{"compound": "AgBC4P2N2", "space_group": "#35", "method": "MVS", "theoretical E_g [eV]": 3.79}